First-principles data

CrBrCl [Pmn21, No. 31] by r2SCAN+rVV10 → maximum on-site magnetic moment 3.41 μ_B, magnetic polarization J 0.00 T, energy change from FM to the most stable non-FM ordering -1.6 meV per magnetic atom